| Crystal | Symmetry | Case | Method | Remark | Result |
|---|---|---|---|---|---|
| 1T-HfS2 | P-3m1 | interstitial W | DFT-HSE06 | a lower state may be missing; spin-orbit coupling matters here, and is left out; a less sure level; may be too deep; less sure for a partly filled d or f shell; a charge may not be stable; this method missed its lab check | (+2/+1) charge transition level below the CBM 0.17 eV; (+1/0) charge transition level above the VBM 1.85 eV; (+1/0) charge transition level below the CBM 0.02 eV |
| amorphous In-Ga-Zn oxide (In:Ga:Zn = 1:1:4) | - | Zn atom (bonded to 4 O; 2.53 Å from the defect) at interstitial H (charge -1; as a hydroxyl; nearest metals Zn at 2.3 Å, Zn at 2.5 Å, Zn at 2.5 Å, Zn at 2.6 Å and Ga at 2.9 Å) | HSE06 on r2SCAN geometries | such values missed their lab check; a learned potential made the glass; it may ionize in a larger cell; metals trap two of the electrons, and in HSE06 such forms are almost never as stable as charge +1; includes a lasting rearrangement of the glass | ⁶⁷Zn quadrupole coupling constant (C_Q) 26.6 MHz |
| reaction (CH3)2NNH2* → N(CH3)2* + NH2* on Ir(111) precovered with 1.9 (MeCp) per nm² | - | lateral cell area: 1.61 nm² | harmonic transition-state theory on r2SCAN+rVV10//rev-vdW-DF2 | the same calculation in rev-vdW-DF2 missed its lab check on clean surfaces' barriers; may be too fast, as any rise to the separated fragments isn't counted | log10 k_f(200 °C) in s⁻¹ 9.9; log10 k_f(300 °C) in s⁻¹ 10.3; log10 k_f(400 °C) in s⁻¹ 10.6 |
| cubic Al8SbAs7 | #216 | Cl at the As position (Cl(As)), ordered alloy, 24g site, 4 Al neighbours at a mean 2.47 Å | DFT-r2SCAN | - | nearest-neighbour Cl–Al distance, charge state +2 2.44 Å; off-centre displacement of the Cl atom at charge +2 0.29 Å; nearest-neighbour Cl–Al distance, charge state 0 2.36 Å; off-centre displacement of the Cl atom at charge 0 0.98 Å |